Simulation summary

Ho3CoO6 (Cmc21) | r²SCAN+rVV10, without spin-orbit coupling, averaged at 300 K, over all directions | average hole effective mass 25.10 m0
V3Zn3N (Fd-3m) | DFT-r2SCAN | shear modulus 104 GPa | Young's modulus 263 GPa
BaCu3Ga2 (Cmcm), (110) surface | RPBE | RPBE adsorption energy of N 0.45 eV
Sr2MgGe2O7 melilite | DFT-HSE06 | volume per atom 14.9 A^3/atom